Simulation summary

BaH2 (Pnma)
functional: DFT-PBEsol
static dielectric constant: 11

YInAs4Al2N8 (Cm)
functional: PET-MAD-S 1.6 (machine-learned potential)
lowest optical phonon at the zone centre (negative if imaginary): -504.8 cm⁻¹

Mn3Fe2Ni5 (P4/mmm), +0.75% isotropic strain within the (001) plane
functional: DFT (LDA)
density of states within about 0.2 eV of the Fermi level: 0.993 states/eV per atom
spin polarisation near the Fermi level: -56.94 %
largest spin moment on one atom: 3.409 μB

InNbC2 (P63mc), +2.4% equibiaxial strain in (11-20), other strain components zero
functional: vdW-DF-C09
remark: doubtful
mean electron effective mass: 0.74 m_e

tantalum disulfide, two-dimensional structure, in-plane strain: -1.5%, biaxial
functional: DFT-PBEsol
lowest optical phonon at the zone centre (negative if imaginary): 232.5 cm⁻¹

PbSbAsO6 (P312), +1% isotropic strain within the (0001) plane
functional: DFT-PBE
remark: without LO-TO splitting
highest zone-center phonon frequency: 647 cm-1

MgZnSn2O6 (Cm)
functional: DFT-PBE
mean electron effective mass: 0.25 m_e

HfWO4 (P4/mmm), -0.75% uniaxial strain parallel to [001]
functional: DFT-PBEsol
volume: 10 Å³/atom

CdHgSe2 (Pmn21)
functional: TASK
theoretical band gap: 0.9 eV

wurtzite GaP (P63mc), -1.5% biaxial strain in the (0001) plane
functional: DFT-r2SCAN
hole mass (harmonic mean over directions): 0.291 m_e
energy relative to the unstrained cell: 6.252 meV/atom
mean in-plane stress, positive in tension: -3.380 GPa
experiment: unstrained GaP (sphalerite, F-43m): hole mass 0.67 m_e

4H-SiC (P63mc), -1% biaxial strain in the (10-10) plane
functional: PET-MAD-S 1.6+D3(BJ) (machine-learned potential)
energy relative to the unstrained cell: 3.460 meV/atom
mean in-plane stress, positive in tension: -5.394 GPa

MoCoNiSi6 (P3m1)
functional: SevenNet-0 (machine-learned potential)
elastic constant C44: 43.95 GPa